Simulation summary

Cd$_2$Cl$_6$HgPt$_3$Te$_6$ (P$\bar{3}$1m, No. 162) was studied in r²SCAN+rVV10, where its modulus of rigidity equals 15 GPa and its modulus of elasticity in tension equals 38 GPa.
Cu2CdSiTeS3 (Cm) was studied in DFT-HSE06, where its formation enthalpy equals -0.54 eV per atom.
BrIMg$_2$N$_2$Zn$_2$ (Pbca, No. 61) was studied in r²SCAN+rVV10, where its mass per unit volume equals 4.41 g/cm^3, its energy relative to competing phases equals 37 meV per atom and its crystal binding energy relative to isolated atoms equals 3.22 eV per atom.
Hg$_3$O$_2$ (R32, No. 155) was studied in HSE06 with spin-orbit coupling, where its linear spin-splitting coefficient at the conduction band minimum (HSE06) equals 0.24 eV Å, its overall proportion of CBM spin polarization along one axis from HSE06 equals 37 %, its difference between the minimum direct gap and the fundamental gap (HSE06+SOC) equals 0.16 eV, its overall single-axis fraction of the VBM spin texture (HSE06) equals 66 %, its valence-band-edge valley splitting calculated with HSE06 equals 0.000 meV and its HSE06 Rashba fraction of the CBM spin texture equals 2 %.